Compound & Case & Functional & Remark & Lower limit of the base-10 logarithm of the rate of uptake on TiN(100) relative to that on SiO₂ at 150 °C & Upper bound of the log10 uptake-rate ratio of TiN(100) to SiO₂ at 150 °C \\
\hline
bare TiN(100) versus amorphous SiO₂ with 4.1 OH per nm² & initial uptake of (2,4-dimethylpentadienyl)(ethylcyclopentadienyl)ruthenium after the inhibitor aniline (100 Pa; a layer with a one-molecule gap in each cell wherever it stays), P_prec = 10 Pa & transition-state theory on optB88-vdW//r2SCAN+rVV10 (no better than guessing on published processes) & r2SCAN+rVV10 missed its lab check on sticking probabilities; first steps on ideal surfaces, not a film's selectivity; one patch of a glass that a learned potential made; the limits are for a further step that takes 1 s or no time; the slab has a lower form; this approach missed its lab check on selectivity; uptake on SiO2 is rough; uptake on TiN(100) is rough & -45.0 & -40.8 \\